Crystal, Symmetry, Method, Result
Mg3Rh4As, Im-3m, GGA-PBEsol, "fully quasi-harmonic average linear thermal expansivity at 300 K using the PBEsol functional 14.5 ×10⁻⁶ K⁻¹; degree of compensation of positive thermal expansion by NTE modes at T = 300 K, calculated with PBEsol 0.0 %"
hafnium aluminum carbide HfAl4C4, "P-3m1, trigonal", GGA-PBEsol, "fully quasi-harmonic average linear thermal expansivity at 300 K using the PBEsol functional 6.0 ×10⁻⁶ K⁻¹; degree of compensation of positive thermal expansion by NTE modes at T = 300 K, calculated with PBEsol 1 %"
intermetallic Yb2Hg, "Pnma, orthorhombic", GGA-PBEsol, "fully quasi-harmonic average linear thermal expansivity at 300 K using the PBEsol functional 20.7 ×10⁻⁶ K⁻¹; degree of compensation of positive thermal expansion by NTE modes at T = 300 K, calculated with PBEsol 2 %; adiabatic compression heating coefficient at 300 K calculated with PBEsol 10.5 K/GPa"
Ga3Si5P2, "Pmma, orthorhombic", GGA-PBEsol, "fully quasi-harmonic average linear thermal expansivity at 300 K using the PBEsol functional 3.5 ×10⁻⁶ K⁻¹; degree of compensation of positive thermal expansion by NTE modes at T = 300 K, calculated with PBEsol 37 %"